Relaxed structures from a DFT study of a Ga vacancy near the interface of pseudomorphic Al0.25Ga0.75N on GaN(0001)

They can include metastable forms and reference structures, such as a clean host or a free molecule. Learned potentials proposed many of the starting structures, and made any amorphous part.

A periodic cell (Al20Ga139N160, charge +1), relaxed in r2SCAN:
319
Lattice="12.7344 0 0 0 11.0283 0 0 0 25.7721" pbc="T T T"
N 6.386 1.833 0.715
N 3.271 1.874 0.673
N 9.548 1.85 0.656
N 1.551 4.545 0.713
N 4.773 4.601 0.715
N 7.946 4.605 0.707
N 11.125 4.594 0.701
N 3.178 7.327 0.718
N 12.724 7.345 0.668
N 6.37 7.356 0.664
N 9.558 7.372 0.71
N 1.605 10.036 0.742
N 4.786 10.096 0.719
N 7.971 10.108 0.707
N 11.17 10.163 0.713
Ga 11.213 1.017 1.245
Ga 4.765 0.914 1.312
Ga 7.974 0.917 1.318
Ga 3.175 3.645 1.311
Ga 12.685 3.564 1.253
Ga 6.358 3.671 1.33
Ga 9.53 3.679 1.314
Ga 1.57 6.412 1.318
Ga 4.785 6.433 1.321
Ga 7.957 6.447 1.324
Ga 11.146 6.434 1.318
Ga 0.012 9.194 1.318
Ga 3.19 9.184 1.331
Ga 6.378 9.183 1.327
Ga 9.57 9.217 1.334
N 1.536 0.917 1.847
N 1.692 0.825 3.03
N 11.166 0.918 3.239
N 0.006 3.652 3.243
N 4.801 0.897 3.29
N 7.977 0.904 3.281
N 3.187 3.676 3.287
N 6.373 3.666 3.293
N 9.552 3.667 3.278
N 1.591 6.418 3.285
N 4.793 6.428 3.287
N 7.966 6.431 3.286
N 11.145 6.427 3.28
N 3.215 9.163 3.3
N 6.382 9.181 3.29
N 9.567 9.191 3.291
N 12.732 9.171 3.29
Ga 6.405 1.833 3.923
Ga 9.539 1.836 3.91
Ga 1.593 4.586 3.913
Ga 4.8 4.606 3.924
Ga 7.962 4.596 3.921
Ga 11.127 4.603 3.905
Ga 3.202 7.31 3.924
Ga 6.381 7.348 3.931
Ga 12.729 7.319 3.928
Ga 9.553 7.351 3.921
Ga 4.802 10.09 3.937
Ga 7.97 10.098 3.926
Ga 11.149 10.104 3.917
Ga 3.365 1.92 3.964
Ga 12.553 1.939 3.996
Ga 1.609 9.905 3.963
N 0.013 1.827 5.876
N 3.186 1.825 5.864
N 6.376 1.83 5.878
N 9.566 1.829 5.866
N 1.592 4.585 5.868
N 4.779 4.585 5.878
N 7.967 4.588 5.877
N 11.154 4.583 5.862
N 0.006 7.346 5.879
N 3.188 7.341 5.879
N 6.374 7.344 5.884
N 9.558 7.345 5.876
N 1.6 10.105 5.865
N 4.785 10.099 5.887
N 7.967 10.102 5.88
N 11.15 10.108 5.871
Ga 1.605 0.906 6.523
Ga 4.798 0.901 6.531
Ga 7.968 0.91 6.522
Ga 11.133 0.899 6.538
Ga 0.008 3.69 6.537
Ga 3.186 3.683 6.526
Ga 6.376 3.67 6.524
Ga 9.556 3.67 6.516
Ga 1.597 6.427 6.522
Ga 4.785 6.425 6.526
Ga 7.966 6.425 6.522
Ga 11.144 6.425 6.52
Ga 3.206 9.174 6.532
Ga 6.381 9.179 6.528
Ga 9.555 9.181 6.521
Ga 12.726 9.179 6.527
N 1.596 0.913 8.46
N 4.778 0.915 8.472
N 7.965 0.914 8.47
N 11.149 0.914 8.474
N 0.004 3.669 8.475
N 3.185 3.669 8.468
N 6.371 3.671 8.474
N 9.556 3.67 8.466
N 1.595 6.425 8.47
N 4.778 6.427 8.474
N 7.964 6.428 8.472
N 11.147 6.425 8.469
N 0.005 9.186 8.469
N 3.186 9.185 8.475
N 6.372 9.185 8.476
N 9.557 9.185 8.473
Ga 0.005 1.831 9.122
Ga 3.188 1.833 9.118
Ga 6.374 1.833 9.119
Ga 9.553 1.836 9.118
Ga 1.597 4.591 9.122
Ga 4.78 4.59 9.118
Ga 7.965 4.591 9.117
Ga 11.141 4.591 9.12
Ga 0.003 7.344 9.115
Ga 3.187 7.343 9.12
Ga 6.372 7.346 9.118
Ga 9.554 7.345 9.117
Ga 1.595 10.103 9.121
Ga 4.782 10.103 9.121
Ga 7.964 10.105 9.119
Ga 11.146 10.102 9.122
N 0.003 1.832 11.067
N 3.184 1.834 11.062
N 6.369 1.832 11.068
N 9.553 1.835 11.063
N 1.595 4.593 11.069
N 4.773 4.592 11.068
N 7.963 4.593 11.067
N 11.142 4.593 11.068
N 0.002 7.35 11.062
N 3.184 7.346 11.069
N 6.368 7.349 11.065
N 9.553 7.346 11.068
N 1.591 10.109 11.067
N 4.779 10.107 11.069
N 7.959 10.108 11.069
N 11.147 10.108 11.069
Ga 1.595 0.917 11.718
Ga 4.775 0.917 11.715
Ga 7.962 0.917 11.715
Ga 11.142 0.917 11.716
Ga 0.001 3.673 11.705
Ga 3.185 3.671 11.716
Ga 6.368 3.673 11.703
Ga 9.551 3.672 11.716
Ga 1.591 6.432 11.716
Ga 4.778 6.431 11.715
Ga 7.959 6.431 11.714
Ga 11.145 6.432 11.715
Ga 0.001 9.185 11.716
Ga 3.185 9.187 11.704
Ga 6.369 9.185 11.715
Ga 9.552 9.187 11.704
N 6.365 3.675 13.646
N 12.733 3.675 13.647
N 3.181 9.19 13.646
N 9.55 9.19 13.647
N 1.621 0.936 13.671
N 4.742 0.936 13.67
N 7.988 0.937 13.67
N 11.11 0.936 13.67
N 3.181 3.639 13.67
N 9.549 3.64 13.67
N 1.559 6.45 13.67
N 4.804 6.45 13.67
N 7.927 6.45 13.67
N 11.173 6.45 13.67
N -0.001 9.154 13.67
N 6.365 9.154 13.67
Al 3.182 1.838 14.28
Ga 6.365 1.838 14.292
Al 9.549 1.838 14.279
Ga 12.733 1.838 14.293
Ga 1.59 4.594 14.293
Ga 4.773 4.594 14.292
Ga 7.956 4.594 14.291
Ga 11.141 4.595 14.292
Ga 3.182 7.352 14.293
Al 6.365 7.352 14.278
Ga 9.549 7.352 14.292
Al 12.733 7.352 14.28
Ga 1.59 10.108 14.293
Ga 4.773 10.108 14.293
Ga 7.957 10.108 14.292
Ga 11.141 10.108 14.293
N 3.179 1.839 16.171
N 9.547 1.839 16.171
N 6.362 1.875 16.246
N 12.73 1.875 16.247
N 1.556 4.579 16.247
N 4.801 4.579 16.246
N 7.923 4.578 16.245
N 11.169 4.579 16.246
N 3.179 7.39 16.246
N 6.362 7.354 16.17
N 9.547 7.39 16.245
N 12.731 7.354 16.172
N 1.618 10.094 16.246
N 4.739 10.093 16.246
N 7.986 10.093 16.245
N 11.108 10.093 16.246
Al 6.361 3.678 16.848
Al 12.73 3.678 16.849
Al 9.547 9.193 16.848
Ga 1.594 0.924 16.854
Ga 4.763 0.924 16.855
Ga 7.96 0.924 16.852
Ga 11.132 0.924 16.853
Ga 3.178 3.67 16.855
Ga 9.546 3.671 16.852
Ga 1.582 6.438 16.855
Ga 4.776 6.439 16.853
Ga 7.948 6.439 16.851
Ga 11.145 6.439 16.853
Al 3.178 9.192 16.851
Ga 6.362 9.185 16.852
Ga 12.731 9.185 16.855
N 6.358 3.679 18.738
N 12.727 3.679 18.741
N 3.174 9.195 18.742
N 9.546 9.195 18.74
N 1.617 0.942 18.81
N 4.732 0.942 18.811
N 7.984 0.942 18.809
N 11.103 0.942 18.811
N 3.175 3.639 18.812
N 9.543 3.642 18.809
N 1.552 6.456 18.811
N 4.8 6.456 18.809
N 7.919 6.456 18.807
N 11.17 6.457 18.81
N 6.359 9.156 18.808
N 12.73 9.158 18.812
Al 3.173 1.84 19.419
Ga 6.357 1.848 19.413
Al 9.543 1.842 19.411
Ga 12.728 1.848 19.414
Ga 1.579 4.596 19.416
Ga 4.772 4.595 19.414
Ga 7.944 4.596 19.41
Ga 11.141 4.596 19.411
Ga 3.176 7.364 19.417
Al 6.359 7.356 19.411
Ga 9.544 7.363 19.41
Al 12.729 7.358 19.415
Ga 1.591 10.114 19.422
Ga 4.761 10.109 19.416
Ga 7.957 10.109 19.411
Ga 11.132 10.11 19.415
N 3.165 1.839 21.313
N 9.541 1.843 21.302
N 6.358 7.357 21.3
N 12.729 7.362 21.305
N 6.353 1.88 21.371
N 12.724 1.883 21.376
N 1.547 4.58 21.377
N 4.795 4.58 21.372
N 7.913 4.582 21.369
N 11.166 4.583 21.372
N 3.173 7.399 21.377
N 9.543 7.397 21.369
N 1.616 10.106 21.384
N 4.732 10.094 21.374
N 7.984 10.095 21.37
N 11.105 10.098 21.377
Ga 1.58 0.933 22
Ga 4.754 0.926 21.98
Ga 7.951 0.927 21.968
Ga 11.129 0.932 21.969
Ga 3.173 3.67 21.98
Al 6.354 3.68 21.973
Ga 9.537 3.676 21.965
Al 12.722 3.68 21.972
Ga 1.578 6.442 21.975
Ga 4.772 6.442 21.974
Ga 7.944 6.443 21.968
Ga 11.142 6.447 21.968
Al 3.172 9.2 21.987
Ga 6.357 9.188 21.971
Al 9.544 9.198 21.972
Ga 12.733 9.192 21.985
N 4.72 0.939 23.935
N 7.979 0.944 23.927
N 11.093 0.952 23.941
N 3.169 3.635 23.935
N 9.534 3.645 23.923
N 6.353 3.679 23.868
N 12.714 3.684 23.877
N 1.548 6.455 23.936
N 4.801 6.459 23.932
N 7.918 6.461 23.928
N 11.17 6.465 23.927
N 0 9.163 23.942
N 3.168 9.205 23.882
N 6.362 9.154 23.93
N 9.549 9.201 23.868
N 1.583 0.964 23.983
Ga 6.348 1.843 24.53
Al 9.527 1.851 24.527
Ga 1.582 4.595 24.525
Ga 4.764 4.595 24.53
Ga 7.938 4.601 24.521
Ga 11.121 4.61 24.517
Ga 3.175 7.365 24.532
Al 6.36 7.357 24.534
Ga 9.544 7.367 24.523
Al 12.73 7.362 24.538
Ga 4.765 10.11 24.531
Ga 7.956 10.112 24.522
Ga 11.14 10.113 24.524
Al 3.161 1.837 24.589
Ga 12.698 1.866 24.567
Ga 1.589 10.139 24.594

A periodic cell (Al20Ga139N160, charge +1), relaxed in r2SCAN:
319
Lattice="12.7344 0 0 0 11.0283 0 0 0 25.7721" pbc="T T T"
N 6.375 1.832 0.715
N 9.547 1.831 0.671
N 3.262 1.894 0.671
N 12.681 1.878 0.743
N 1.591 4.598 0.714
N 4.782 4.614 0.714
N 7.957 4.595 0.712
N 11.142 4.607 0.715
N 0.005 7.343 0.658
N 3.177 7.35 0.702
N 6.369 7.361 0.661
N 9.55 7.36 0.706
N 4.721 10.103 0.711
N 7.961 10.103 0.713
N 11.192 10.103 0.713
Ga 0.109 9.201 1.246
Ga 4.748 0.93 1.31
Ga 7.964 0.919 1.321
Ga 11.152 0.923 1.32
Ga 0.007 3.677 1.331
Ga 3.181 3.666 1.311
Ga 6.362 3.674 1.331
Ga 9.553 3.669 1.322
Ga 1.588 6.427 1.316
Ga 4.785 6.449 1.317
Ga 7.953 6.439 1.323
Ga 11.142 6.445 1.318
Ga 3.068 9.213 1.253
Ga 6.347 9.188 1.321
Ga 9.569 9.19 1.334
N 1.562 0.869 1.847
N 1.559 1.052 3.03
N 0.009 9.211 3.24
N 3.168 9.215 3.242
N 4.777 0.922 3.286
N 7.957 0.921 3.286
N 11.127 0.923 3.291
N 3.18 3.709 3.29
N 6.363 3.683 3.294
N 9.548 3.681 3.289
N 12.729 3.716 3.3
N 1.588 6.448 3.282
N 7.954 6.445 3.285
N 4.781 6.456 3.281
N 11.135 6.456 3.281
N 6.359 9.2 3.282
N 9.554 9.202 3.29
Ga 6.388 1.849 3.924
Ga 9.522 1.85 3.93
Ga 1.59 4.621 3.937
Ga 4.794 4.63 3.923
Ga 7.956 4.607 3.922
Ga 11.115 4.631 3.925
Ga 3.191 7.346 3.906
Ga 12.722 7.345 3.911
Ga 6.372 7.367 3.927
Ga 9.54 7.366 3.924
Ga 4.776 10.115 3.913
Ga 7.955 10.114 3.921
Ga 11.137 10.115 3.917
Ga 3.346 1.953 3.964
Ga 12.566 1.954 3.964
Ga 1.588 9.905 3.995
N 0.001 1.848 5.866
N 3.174 1.847 5.864
N 6.362 1.846 5.878
N 9.549 1.847 5.882
N 1.589 4.611 5.885
N 4.771 4.606 5.877
N 7.956 4.603 5.878
N 11.139 4.607 5.879
N 3.18 7.371 5.864
N 6.365 7.361 5.88
N 9.547 7.361 5.878
N 12.732 7.37 5.867
N 1.588 10.127 5.876
N 4.769 10.115 5.868
N 7.956 10.118 5.876
N 11.143 10.116 5.871
Ga 1.587 0.937 6.523
Ga 4.784 0.917 6.526
Ga 7.955 0.924 6.525
Ga 11.128 0.918 6.528
Ga 3.18 3.704 6.531
Ga 6.367 3.686 6.523
Ga 9.545 3.687 6.525
Ga 12.731 3.704 6.532
Ga 4.775 6.446 6.521
Ga 7.956 6.44 6.523
Ga 11.136 6.446 6.522
Ga 1.59 6.453 6.521
Ga 3.201 9.194 6.537
Ga 6.368 9.196 6.52
Ga 9.543 9.196 6.521
Ga 12.711 9.194 6.538
N 1.589 0.926 8.46
N 4.77 0.925 8.468
N 7.956 0.925 8.473
N 11.142 0.925 8.47
N 3.181 3.681 8.471
N 6.364 3.683 8.474
N 9.549 3.683 8.473
N 12.732 3.681 8.475
N 1.59 6.442 8.469
N 4.77 6.441 8.47
N 7.957 6.44 8.473
N 11.142 6.441 8.471
N -0.001 9.198 8.474
N 3.179 9.198 8.476
N 6.363 9.198 8.47
N 9.55 9.198 8.473
Ga 3.182 1.845 9.118
Ga 6.366 1.844 9.118
Ga 9.547 1.846 9.117
Ga 12.731 1.844 9.121
Ga 1.591 4.604 9.119
Ga 4.774 4.603 9.119
Ga 7.957 4.603 9.119
Ga 11.136 4.604 9.12
Ga 3.181 7.355 9.122
Ga 6.365 7.359 9.115
Ga 9.548 7.357 9.118
Ga 12.732 7.356 9.12
Ga 1.588 10.117 9.122
Ga 4.777 10.116 9.122
Ga 7.955 10.116 9.118
Ga 11.138 10.116 9.123
N -0.001 1.838 11.067
N 3.181 1.841 11.062
N 6.364 1.838 11.068
N 9.55 1.841 11.063
N 1.592 4.601 11.067
N 4.771 4.6 11.068
N 7.959 4.599 11.069
N 11.139 4.6 11.069
N -0.001 7.356 11.065
N 3.181 7.354 11.069
N 6.365 7.356 11.062
N 9.55 7.353 11.068
N 1.588 10.116 11.068
N 4.776 10.114 11.069
N 7.955 10.113 11.068
N 11.143 10.114 11.069
Ga 1.591 0.924 11.718
Ga 4.772 0.923 11.716
Ga 7.959 0.923 11.714
Ga 11.139 0.923 11.716
Ga 3.182 3.678 11.715
Ga 6.365 3.679 11.704
Ga 9.549 3.677 11.715
Ga 12.732 3.68 11.704
Ga 1.588 6.437 11.717
Ga 4.776 6.437 11.715
Ga 7.955 6.437 11.714
Ga 11.142 6.437 11.716
Ga 3.182 9.194 11.705
Ga 6.366 9.191 11.715
Ga 9.548 9.193 11.704
Ga 12.732 9.192 11.717
N -0.001 3.676 13.646
N 6.365 3.676 13.646
N 3.182 9.191 13.647
N 9.55 9.191 13.647
N 1.622 0.937 13.671
N 4.743 0.937 13.67
N 7.989 0.937 13.67
N 11.111 0.937 13.67
N 3.182 3.64 13.669
N 9.55 3.64 13.67
N 1.56 6.451 13.671
N 4.805 6.451 13.67
N 7.927 6.451 13.67
N 11.172 6.451 13.671
N -0.001 9.155 13.671
N 6.365 9.155 13.67
Al 3.183 1.838 14.28
Ga 6.366 1.838 14.292
Al 9.55 1.838 14.279
Ga 12.733 1.839 14.293
Ga 1.59 4.594 14.293
Ga 4.774 4.595 14.292
Ga 7.957 4.595 14.291
Ga 11.142 4.595 14.292
Al -0.001 7.352 14.28
Ga 3.183 7.352 14.293
Al 6.366 7.352 14.279
Ga 9.55 7.353 14.292
Ga 1.591 10.109 14.293
Ga 4.774 10.109 14.293
Ga 7.958 10.109 14.292
Ga 11.141 10.109 14.293
N 3.183 1.835 16.171
N 9.551 1.835 16.171
N 0 1.87 16.246
N 6.366 1.87 16.246
N 1.56 4.573 16.247
N 4.805 4.574 16.246
N 7.928 4.574 16.245
N 11.174 4.574 16.246
N 0 7.349 16.172
N 6.367 7.35 16.171
N 3.183 7.385 16.246
N 9.551 7.385 16.246
N 1.622 10.088 16.247
N 4.743 10.089 16.246
N 7.99 10.089 16.246
N 11.111 10.089 16.247
Al -0.001 3.671 16.85
Al 6.367 3.673 16.848
Al 3.183 9.187 16.849
Al 9.551 9.187 16.849
Ga 1.597 0.92 16.854
Ga 4.768 0.92 16.855
Ga 7.965 0.92 16.853
Ga 11.137 0.92 16.855
Ga 3.183 3.664 16.854
Ga 9.55 3.666 16.853
Ga 1.585 6.433 16.853
Ga 4.781 6.433 16.852
Ga 7.952 6.433 16.852
Ga 11.148 6.433 16.853
Ga -0.001 9.18 16.854
Ga 6.366 9.18 16.852
N 0 3.666 18.741
N 6.367 3.67 18.739
N 3.183 9.184 18.741
N 9.552 9.185 18.741
N 1.625 0.931 18.809
N 4.741 0.932 18.812
N 7.993 0.933 18.81
N 11.112 0.932 18.812
N 3.183 3.629 18.811
N 9.551 3.632 18.809
N 1.559 6.445 18.81
N 4.808 6.446 18.808
N 7.926 6.446 18.808
N 11.176 6.445 18.81
N 0 9.146 18.811
N 6.367 9.147 18.809
Ga 0.004 1.836 19.421
Al 3.181 1.829 19.419
Ga 6.367 1.839 19.414
Al 9.553 1.831 19.415
Ga 1.585 4.583 19.415
Ga 4.78 4.584 19.413
Ga 7.953 4.585 19.412
Ga 11.15 4.583 19.415
Al 0 7.346 19.412
Al 6.367 7.346 19.41
Ga 3.184 7.352 19.412
Ga 9.551 7.353 19.412
Ga 1.598 10.101 19.414
Ga 4.769 10.1 19.415
Ga 7.965 10.101 19.413
Ga 11.138 10.101 19.416
N 3.176 1.823 21.311
N 9.555 1.829 21.305
N 0.001 7.344 21.303
N 6.368 7.345 21.301
N 0.009 1.86 21.383
N 6.367 1.867 21.372
N 1.558 4.563 21.372
N 4.807 4.564 21.371
N 7.927 4.567 21.371
N 11.18 4.563 21.375
N 3.184 7.381 21.372
N 9.552 7.382 21.371
N 1.625 10.08 21.376
N 4.74 10.081 21.375
N 7.993 10.082 21.372
N 11.114 10.083 21.378
Ga 1.599 0.902 22
Ga 4.767 0.916 21.978
Ga 7.966 0.916 21.973
Ga 11.142 0.918 21.985
Al 0.003 3.659 21.985
Ga 3.182 3.655 21.978
Al 6.367 3.667 21.974
Ga 9.552 3.66 21.974
Ga 1.586 6.423 21.967
Ga 4.783 6.425 21.968
Ga 7.953 6.428 21.969
Ga 11.149 6.425 21.969
Ga 0.004 9.174 21.97
Al 3.181 9.18 21.972
Ga 6.367 9.176 21.97
Al 9.552 9.183 21.973
N 4.737 0.93 23.933
N 7.996 0.933 23.931
N 11.119 0.933 23.943
N 3.178 3.617 23.933
N 9.552 3.627 23.933
N 0.006 3.651 23.879
N 6.367 3.667 23.869
N 1.557 6.437 23.925
N 4.813 6.44 23.927
N 7.925 6.446 23.929
N 11.177 6.439 23.928
N 0.003 9.134 23.943
N 6.366 9.145 23.931
N 3.181 9.172 23.876
N 9.555 9.184 23.87
N 1.629 0.889 23.982
Ga 6.364 1.833 24.53
Al 9.556 1.83 24.54
Ga 1.589 4.576 24.527
Ga 4.775 4.577 24.53
Ga 7.955 4.585 24.526
Ga 11.151 4.577 24.529
Al 0 7.328 24.529
Ga 3.186 7.33 24.517
Al 6.368 7.345 24.531
Ga 9.552 7.348 24.521
Ga 4.772 10.105 24.522
Ga 7.963 10.102 24.525
Ga 11.141 10.105 24.524
Ga 0.025 1.817 24.593
Al 3.174 1.819 24.587
Ga 1.598 10.066 24.572

A periodic cell (Al20Ga139N160, charge +1), relaxed in r2SCAN:
319
Lattice="12.7344 0 0 0 11.0283 0 0 0 25.7721" pbc="T T T"
N 2.889 1.675 0.621
N 0.307 1.666 0.67
N 6.305 1.828 0.721
N 9.616 1.824 0.679
N 11.21 4.546 0.722
N 1.591 4.615 0.704
N 4.715 4.553 0.721
N 7.958 4.573 0.715
N 6.351 7.334 0.671
N 9.566 7.333 0.716
N 0.032 7.433 0.674
N 3.149 7.44 0.718
N 4.77 10.113 0.702
N 7.96 10.099 0.714
N 11.142 10.11 0.702
N 1.59 10.471 0.669
N 1.593 0.926 1.149
Ga 4.685 0.897 1.343
Ga 7.963 0.916 1.334
Ga 11.224 0.891 1.346
Ga 3.108 3.612 1.344
Ga 6.347 3.673 1.35
Ga 9.572 3.666 1.339
Ga 4.74 6.442 1.335
Ga 7.953 6.423 1.337
Ga 11.185 6.436 1.335
Ga 1.587 6.463 1.341
Ga 6.36 9.176 1.336
Ga 9.554 9.179 1.348
Ga 0.02 9.287 1.347
Ga 0.082 3.613 1.357
Ga 3.158 9.298 1.357
N 4.699 0.927 3.288
N 7.959 0.925 3.286
N 11.211 0.927 3.29
N 0.037 3.607 3.297
N 3.143 3.608 3.289
N 6.353 3.678 3.295
N 9.562 3.675 3.289
N 1.588 6.435 3.29
N 4.745 6.434 3.287
N 7.955 6.432 3.288
N 11.174 6.431 3.287
N 6.353 9.189 3.289
N 9.562 9.19 3.296
N 0.044 9.253 3.291
N 3.135 9.258 3.298
Ga 6.34 1.839 3.923
Ga 9.574 1.839 3.926
Ga 1.591 4.595 3.941
Ga 4.747 4.576 3.924
Ga 7.958 4.59 3.929
Ga 11.166 4.574 3.925
Ga 6.356 7.343 3.93
Ga 9.559 7.342 3.926
Ga 0.018 7.383 3.933
Ga 3.162 7.384 3.929
Ga 4.767 10.115 3.939
Ga 7.957 10.106 3.928
Ga 11.149 10.114 3.94
Ga 0.114 1.769 3.979
Ga 3.065 1.772 3.978
Ga 1.588 10.255 3.981
N 0.006 1.835 5.923
N 3.173 1.835 5.922
N 6.359 1.834 5.873
N 9.556 1.834 5.875
N 1.59 4.601 5.886
N 4.764 4.593 5.874
N 7.958 4.591 5.878
N 11.15 4.593 5.874
N 6.363 7.349 5.878
N 9.552 7.349 5.877
N 0.001 7.365 5.88
N 3.179 7.365 5.878
N 1.589 10.122 5.925
N 4.773 10.111 5.884
N 7.957 10.107 5.877
N 11.142 10.111 5.885
Ga 4.775 0.918 6.535
Ga 7.957 0.919 6.516
Ga 11.139 0.918 6.537
Ga 0.001 3.681 6.538
Ga 3.179 3.681 6.537
Ga 6.361 3.675 6.519
Ga 9.553 3.675 6.519
Ga 1.59 6.442 6.527
Ga 4.769 6.434 6.518
Ga 7.957 6.43 6.52
Ga 11.144 6.433 6.519
Ga 3.184 9.194 6.539
Ga 6.366 9.188 6.523
Ga 9.548 9.187 6.523
Ga 12.73 9.195 6.54
Ga 1.589 0.922 6.587
N 1.59 0.921 8.519
N 4.775 0.919 8.483
N 7.957 0.921 8.468
N 11.14 0.919 8.484
N -0.001 3.679 8.487
N 3.181 3.679 8.484
N 6.364 3.676 8.472
N 9.55 3.677 8.47
N 1.59 6.436 8.476
N 4.772 6.434 8.47
N 7.957 6.433 8.47
N 11.142 6.434 8.47
N 3.183 9.192 8.488
N 6.365 9.191 8.473
N 9.549 9.191 8.475
N 12.731 9.192 8.486
Ga 3.187 1.842 9.132
Ga 6.368 1.838 9.118
Ga 9.547 1.84 9.116
Ga 12.727 1.841 9.134
Ga 1.591 4.6 9.125
Ga 4.774 4.598 9.119
Ga 7.959 4.596 9.113
Ga 11.138 4.598 9.119
Ga 3.184 7.351 9.121
Ga 6.366 7.352 9.112
Ga 9.549 7.351 9.115
Ga 12.731 7.352 9.119
Ga 1.589 10.106 9.135
Ga 4.778 10.11 9.124
Ga 7.956 10.111 9.115
Ga 11.139 10.11 9.125
N 3.185 1.841 11.078
N 6.367 1.837 11.071
N 9.548 1.84 11.066
N 12.73 1.838 11.083
N 1.593 4.598 11.076
N 4.773 4.598 11.071
N 7.96 4.597 11.066
N 11.137 4.598 11.072
N 3.183 7.35 11.073
N 6.366 7.353 11.063
N 9.549 7.35 11.068
N 12.732 7.352 11.068
N 1.588 10.109 11.084
N 4.778 10.112 11.076
N 7.955 10.112 11.068
N 11.142 10.111 11.076
Ga 1.592 0.922 11.718
Ga 4.776 0.921 11.717
Ga 7.959 0.921 11.713
Ga 11.136 0.921 11.717
Ga 3.184 3.678 11.717
Ga 6.367 3.678 11.701
Ga 9.548 3.676 11.712
Ga 12.731 3.68 11.706
Ga 1.589 6.436 11.716
Ga 4.777 6.435 11.713
Ga 7.956 6.434 11.71
Ga 11.141 6.435 11.714
Ga 3.184 9.19 11.706
Ga 6.368 9.188 11.713
Ga 9.547 9.19 11.702
Ga 12.731 9.188 11.718
N 6.367 3.678 13.647
N 9.548 9.191 13.648
N 1.622 0.939 13.676
N 4.745 0.938 13.674
N 7.989 0.938 13.671
N 11.108 0.938 13.675
N 3.183 3.643 13.674
N 9.548 3.642 13.671
N 12.732 3.679 13.651
N 1.56 6.453 13.673
N 4.806 6.453 13.672
N 7.927 6.452 13.67
N 11.171 6.453 13.672
N 3.183 9.191 13.652
N 6.367 9.155 13.671
N 12.732 9.155 13.675
Al 3.184 1.84 14.276
Ga 6.368 1.841 14.289
Al 9.548 1.84 14.276
Ga 12.732 1.84 14.288
Ga 1.59 4.598 14.288
Ga 4.777 4.597 14.289
Ga 7.957 4.597 14.289
Ga 11.139 4.597 14.289
Ga 3.184 7.353 14.289
Al 6.367 7.353 14.276
Ga 9.548 7.354 14.289
Al 12.732 7.352 14.276
Ga 1.591 10.11 14.288
Ga 4.776 10.11 14.288
Ga 7.958 10.11 14.289
Ga 11.139 10.109 14.288
N 3.185 1.84 16.171
N 9.548 1.841 16.171
N 6.368 1.876 16.246
N 12.732 1.876 16.246
N 1.56 4.58 16.245
N 4.808 4.58 16.246
N 7.927 4.579 16.247
N 11.17 4.58 16.245
N 3.184 7.387 16.245
N 6.367 7.353 16.172
N 9.549 7.389 16.247
N 12.732 7.352 16.171
N 1.622 10.091 16.246
N 4.746 10.092 16.245
N 7.989 10.093 16.247
N 11.108 10.092 16.245
Ga 1.597 0.924 16.841
Ga 4.772 0.923 16.843
Ga 7.964 0.924 16.849
Ga 11.132 0.923 16.843
Ga 3.184 3.674 16.843
Al 6.367 3.678 16.846
Ga 9.549 3.671 16.849
Al 12.732 3.681 16.84
Ga 1.585 6.439 16.847
Ga 4.782 6.438 16.848
Ga 11.146 6.438 16.849
Al 3.185 9.19 16.839
Ga 6.367 9.184 16.849
Al 9.548 9.191 16.846
Ga 12.73 9.183 16.843
Ga 7.952 6.438 16.851
N 6.367 3.677 18.741
N 12.732 3.684 18.733
N 3.188 9.189 18.732
N 9.548 9.191 18.741
N 1.624 0.94 18.802
N 4.747 0.938 18.802
N 7.991 0.939 18.81
N 11.103 0.938 18.803
N 3.184 3.645 18.802
N 9.55 3.639 18.811
N 1.558 6.456 18.808
N 4.809 6.454 18.809
N 7.925 6.453 18.812
N 11.173 6.454 18.809
N 6.368 9.152 18.811
N 12.729 9.151 18.802
Al 3.19 1.844 19.387
Ga 6.368 1.846 19.41
Al 9.548 1.84 19.409
Ga 12.726 1.851 19.386
Ga 1.586 4.595 19.403
Ga 4.781 4.595 19.408
Ga 7.953 4.593 19.412
Ga 11.146 4.595 19.409
Ga 3.185 7.359 19.406
Al 6.367 7.353 19.412
Ga 9.55 7.359 19.412
Al 12.732 7.353 19.406
Ga 1.597 10.1 19.385
Ga 4.771 10.107 19.404
Ga 7.964 10.108 19.412
Ga 11.135 10.107 19.404
N 3.195 1.847 21.275
N 9.549 1.84 21.305
N 12.724 1.884 21.344
N 6.365 7.352 21.306
N 12.733 7.354 21.301
N 1.625 10.082 21.342
N 6.368 1.877 21.376
N 1.559 4.579 21.369
N 4.808 4.579 21.374
N 7.926 4.576 21.376
N 11.175 4.58 21.374
N 3.184 7.392 21.372
N 9.552 7.39 21.377
N 4.743 10.093 21.37
N 7.991 10.093 21.377
N 11.109 10.092 21.37
Ga 1.596 0.924 21.878
Ga 4.768 0.926 21.96
Ga 7.965 0.926 21.978
Ga 11.137 0.926 21.958
Al 0 3.677 21.961
Ga 3.183 3.67 21.959
Al 6.366 3.678 21.975
Ga 9.551 3.671 21.974
Ga 1.585 6.44 21.966
Ga 4.779 6.438 21.975
Ga 7.952 6.437 21.974
Ga 11.151 6.438 21.976
Ga 0.001 9.186 21.956
Al 3.182 9.193 21.959
Ga 6.367 9.183 21.97
Al 9.55 9.19 21.972
N 1.624 0.941 23.806
N 4.725 0.945 23.933
N 7.995 0.945 23.948
N 11.123 0.944 23.931
N 3.175 3.623 23.931
N 9.557 3.637 23.938
N 0.008 3.664 23.866
N 6.361 3.678 23.874
N 1.557 6.459 23.931
N 4.796 6.452 23.943
N 7.923 6.452 23.936
N 11.19 6.453 23.945
N 6.363 9.149 23.934
N 0.011 9.167 23.928
N 3.172 9.206 23.864
N 9.553 9.189 23.87
Ga 0.049 1.815 24.464
Al 3.13 1.811 24.466
Ga 6.354 1.843 24.531
Al 9.567 1.839 24.543
Ga 1.588 4.6 24.518
Ga 4.765 4.585 24.531
Ga 7.955 4.589 24.531
Ga 11.161 4.585 24.531
Al 6.362 7.347 24.541
Al 0.01 7.373 24.54
Ga 3.174 7.376 24.529
Ga 9.554 7.351 24.531
Ga 4.77 10.11 24.518
Ga 7.962 10.105 24.53
Ga 11.139 10.109 24.518
Ga 1.593 10.169 24.464
